DFT results

According to r²SCAN+rVV10, one Cl2 molecule in amorphous carbon-doped silicon oxide (SiCOH) with a methyl/Si molar ratio of two thirds (represented by Si<sub>27</sub>C<sub>18</sub>O<sub>45</sub>H<sub>54</sub>) (site of lowest insertion energy in one supercell, nearest atom of the unperturbed glass 1.96 Å from its center, tightest contact Cl–H 2.74 Å, thermal motion neglected) (remark: the glass is a bond-switching model; for the intact gas, which may also react with the glass) has a Bader charge q<sub>mol</sub> of the molecule of -0.02 e, a length of the intramolecular bond (r<sub>intra</sub>) of 1.993 Å, a displacement of the most displaced atom of the amorphous host of 0.91 Å and a strain energy of the glass network of 0.16 eV.

At the ωB97M-V//ωB97X-D3(BJ) level, dissociative electron attachment to gas-phase NiHBr yielding NiH⁻ + Br (remark: not checked against measurements; a ground state's spin is unsure) shows a thermodynamic threshold (T = 0 K) of 2.40 eV.